Calculated properties

Crystal, Space group, Functional, Longitudinal speed of sound in a polycrystal [km/s], Transverse speed of sound in a polycrystal [km/s], Elastic Debye temperature [K]
tetragonal ordered ScSb0.5As0.5, P4/mmm, PBEsol, 5.121, 2.906, 341.9